(10$\bar{1}$0) surface of β-Si$_{3}$N$_{4}$ terminated by NH$_{2}$ (4.5 nm⁻²) and NH (4.5 nm⁻²), etch step (*N)3SiF + HCl(g) → (*N)2SiClF + *NH (HCl breaking the Si-N back bond), in-plane cell area of 1.32 nm² by rev-vdW-DF2//r2SCAN+rVV10 (remark: r2SCAN+rVV10 missed its lab check on barriers; a higher saddle may lie on the way) → transition-state energy minus the sum of the isolated reactant energies 0.78 eV, backward activation energy E$_{a}$,b 0.31 eV
otherwise hydrogen-covered silicon (110) face, band of the Ge-Si stretch of SiH3 bonded to Ge (one mode per cell) at the reacting site after the step Si2H6(g) → SiH3* + SiH3* (at two bonded surface atoms (bare Si and bare Ge)), simulation cell of 1.3 nm² by rev-vdW-DF2 (remark: not checked against measurements; the product may have lower forms; less sure, as it couples to atoms that were held) → surface-normal component of the infrared intensity per cell 0.0 km/mol